Computed values

* Zr6CoGa2 (P-62m, hexagonal): rev-vdW-DF2 density of states within about 0.4 eV of the Fermi level 1.111 states/eV per atom
* In4NAs2Sb (R3m, rhombohedral), neutral vacancy on the indium sublattice (next to 3 As and 1 Sb), 32 atoms/cell: DFT-r2SCAN density of states within about 0.4 eV of the Fermi level 0.280 states/eV per atom
* MoCuAl4 (I4/mmm, tetragonal), substitutional cadmium on the aluminum site, 1 out of 16: DFT (LDA) density of states within about 0.4 eV of the Fermi level 0.169 states/eV per atom
* Fe3Pt2Ni7 (P-4m2, tetragonal): OFR2 density of states within about 0.4 eV of the Fermi level 0.833 states/eV per atom, spin polarisation near the Fermi level -58.65 %, largest spin moment on one atom 3.085 μB
* PdCuBr6 (C2/m, monoclinic): vdW-DF2 density of states within about 0.4 eV of the Fermi level 0.556 states/eV per atom
* Ba2Pd4InSn3 (C222), Zn substituting for Pd (site 2 of 3), 1 in 12: DFT-r2SCAN density of states within about 0.4 eV of the Fermi level 0.545 states/eV per atom
* Ca4Ni3Bi8 (P-4m2, tetragonal), neutral vacancy on the calcium sublattice (11-fold site), 30 atoms/cell: HISS density of states within about 0.4 eV of the Fermi level 0.437 states/eV per atom
* La2Rh4NiAs3 (C222, orthorhombic), substitutional lead on the arsenic site (4-fold site), 1 out of 9: rVV10 density of states within about 0.4 eV of the Fermi level 0.851 states/eV per atom, net spin moment of the cell 0.006 μB, largest spin moment on one atom 0.001 μB
* TiHf4NbC6 (P3m1, trigonal), substitutional zirconium on the hafnium site (site 1 of 4), 1 out of 16: r2SCAN+SOC density of states within about 0.4 eV of the Fermi level 0.191 states/eV per atom
* Pd3Ni2 (C2/c, monoclinic): DFT-r2SCAN density of states within about 0.4 eV of the Fermi level 0.981 states/eV per atom, spin polarisation near the Fermi level -66.71 %, largest spin moment on one atom 1.069 μB
* Ta3Ti2C5 (R-3m, rhombohedral), neutral tantalum-on-titanium antisite, 40 atoms/cell: DFT-PBEsol density of states within about 0.4 eV of the Fermi level 0.295 states/eV per atom
* Ta2Sn2S7Se (P3m1), Sb substituting for S (site 1 of 7), 1 in 28: DFT-r2SCAN density of states within about 0.4 eV of the Fermi level 0.328 states/eV per atom
* Fe5B2Si (Fmmm, orthorhombic), substitutional lead on the iron site (4-fold site), 1 out of 20: DFT-PBEsol density of states within about 0.4 eV of the Fermi level 0.912 states/eV per atom, spin polarisation near the Fermi level -38.34 %, net spin moment of the cell 28.95 μB, largest spin moment on one atom 2.113 μB
* In4PSb3 (R3m, rhombohedral): DFT-PBEsol density of states within about 0.4 eV of the Fermi level 0.073 states/eV per atom
* La8AsSe4S3 (R-3m, rhombohedral), substitutional strontium on the lanthanum site (next to 3 S and 3 Se), 1 out of 16: DFT-PBEsol density of states within about 0.4 eV of the Fermi level 0.499 states/eV per atom
* La2Zn2CdGa2 (C2/m, monoclinic): BEEF-vdW density of states within about 0.4 eV of the Fermi level 0.612 states/eV per atom
* A15 Nb3Si, substitutional bismuth on the silicon site, 6.25% Bi doping: DFT-r2SCAN density of states within about 0.4 eV of the Fermi level 0.980 states/eV per atom
* Y2IrRh3Ge4 (C222): DFT-HSE06 density of states within about 0.4 eV of the Fermi level 0.308 states/eV per atom
* MgTiIrRh (F-43m, cubic), substitutional platinum on the rhodium site, 1 out of 8: rev-vdW-DF2 density of states within about 0.4 eV of the Fermi level 0.424 states/eV per atom
* Pt2Bi3Te (P-3, trigonal): vdW-DF3-opt1 density of states within about 0.4 eV of the Fermi level 0.470 states/eV per atom
* La4IrPdTe2 (P2/m, monoclinic): HSEsol density of states within about 0.4 eV of the Fermi level 0.521 states/eV per atom
* TaNbW2 (F-43m, cubic), substitutional zirconium on the niobium site, 1 out of 8: r2SCAN+SOC density of states within about 0.4 eV of the Fermi level 0.736 states/eV per atom
* FeCoHfSi2 (I-4m2, tetragonal), substitutional gallium on the cobalt site, 1 out of 5: DFT-PBEsol density of states within about 0.4 eV of the Fermi level 0.621 states/eV per atom
* CaIrGa4 (Pmma, orthorhombic), substitutional mercury on the gallium site (next to 2 Ca, 8 Ga and 2 Ir), 1 out of 16: DFT-PBEsol density of states within about 0.4 eV of the Fermi level 0.304 states/eV per atom